Calculated properties

[MEAM (force field)] Ni8Co4FeMn (Cm): K0 = 200 GPa
[SevenNet-l3i5 (machine-learned potential)] Nb3Hf2VGeSi2 (Amm2): K0 = 152 GPa
[PET-OMAD-S+D3(BJ) (machine-learned potential)] Mg6SeS5 (Pm): K0 = 57 GPa
[PBEsol] Ag7Cu (P4/mmm): K0 = 123 GPa
[PET-OMAD-S (machine-learned potential)] InCuAgPd2 (R3m): K0 = 131 GPa
[SevenNet-0 (machine-learned potential)] Ni5Rh4 (I4/mmm): K0 = 256 GPa
[SevenNet-0+D3(BJ) (machine-learned potential)] MnMgRb2F6 (P4/mmm) (remark: not the ground state): K0 = 62 GPa
[PBEsol] Fe11Si (Cmmm): K0 = 218 GPa